β-Si3N4, Ta_i defect, charge 0, spin 1/2, about S6 symmetry, nucleus: Si with 4 N at 1.74 to 1.76 Å, 2.76 Å from the atom with the most spin, mean of 6 alike by PBEsol on HSE06 geometries → net spin on the atom (in its Voronoi cell) 0.001 electrons
IrAl (space group Pm-3m), Ru on Ir's site at the antiphase boundary on (110), with a shift of 1/2[1-11], after sliding sideways from the ideal structure by RPBE on r²SCAN geometries (remark: not checked against measurements) → segregation energy (on the site nearest the fault plane, negative if bound) 0.721 eV, segregation energy (on the lowest site near the fault, negative if bound) 0.213 eV
InGaZnO4 quenched into the amorphous state at 270 K ps⁻¹, In atom (bonded to 5 O; 2.66 Å from the defect) at interstitial H (charge +1; as a hydroxyl; nearest metals Zn at 2.5 Å, Zn at 2.5 Å, In at 2.7 Å, Ga at 3.0 Å and Ga at 3.0 Å) by r2SCAN meta-GGA (remark: not checked against measurements; a learned potential made the glass; without the cell's charged background, about 0.2 eV higher per unit of positive charge; with the core hole its sign may differ) → initial-state In 1s binding-energy shift (relative to its element's mean in the defect-free film) 0.27 eV, initial-state In 1s binding-energy shift (relative to the same atom without the defect) 0.53 eV
gaseous butanal, C atom (bonded to 2 H and 2 C; C-C 1.50 to 1.52 Å), isolated molecule by r²SCAN on r²SCAN+rVV10 geometries → Bader charge of C (ground state) -0.02 e, Bader charge of C (with the core hole, counting its charge) -1.10 e